Computed values

The Al_Hf–Zr_Hf complex in monoclinic hafnia [P2_1/c, monoclinic] (charge 0, spin 1/2, about C1 symmetry, nucleus: O with 1 Al at 2.12 Å and 2 Hf at 2.29 Å, with the most spin) was studied in PBEsol on HSE06 geometries (remark: a lower, rearranged state exists), where its isotropic hyperfine interaction with the oxygen-17 nucleus equals -23.7 MHz, its axial component of the ¹⁷O hyperfine tensor, (A∥ − A_iso)/2 equals -87.8 MHz, its nuclear quadrupole coupling constant of ¹⁷O equals -8.77 MHz and its N↑ − N↓ in the atom's Voronoi cell equals 0.606 electrons.